At the DFT-LDA level, GeBiSbTe4 (R3m) shows a mean atomic volume of 30.7 Å3/atom.
According to SevenNet-l3i5 (machine-learned potential), the neutral Cu interstitial in β-magnesium chloride (27-atom host supercell, Cl-rich regime) (remark: doubtful: it includes the strain energy of another functional's geometry) has an energy of formation of 2.35 eV.
At the PW91 level, the GaLa3(111) surface (Pm-3m) (14.3-Å-thick slab) (remark: doubtful: it includes the strain energy of another functional's geometry) shows a surface energy σ of 0.72 J/m^2.
According to GGA-PBEsol, silver antimony selenide (P4/mmm) has a mean atomic volume of 22.7 Å3/atom.
According to r2SCAN meta-GGA, NbPSe (Immm) has a ΔE_f of -0.83 eV atom⁻¹.
According to PBE+D3(BJ), the AlGaAsSb(11-20) surface (P3m1) (8.4-Å-thick slab) has a surface energy σ of 0.65 J/m^2.
At the GGA-PBE level, GaInTl2Se4 (I-42m) shows a ΔE_f of -0.54 eV atom⁻¹.
According to r2SCAN meta-GGA, the TiZrSr2O6(100) surface (I4/m) (5.6-Å-thick slab) has a surface energy σ of 1.08 J/m^2.
According to SevenNet-0+D3(BJ) (machine-learned potential), Sb2SeTe2 (R-3m) has a mean atomic volume of 29.6 Å3/atom.
According to rev-vdW-DF2, GeBi2S2Te2 (R3m) has a ΔE_f of -0.29 eV atom⁻¹.
According to GGA-PBEsol, the palladium diphosphide(001) surface (C2/c) (5.0-Å-thick slab) has a surface energy σ of 1.53 J/m^2.
At the PBE+D3(BJ) level, a neutral Te vacancy (next to 3 Ta) in TaTiTe4 (P-3m1) (calculated in a cell of 24 atoms) shows an average nearest-neighbor outward relaxation at the defect site of -0.317 Å and a maximum host-atom displacement of 0.410 Å.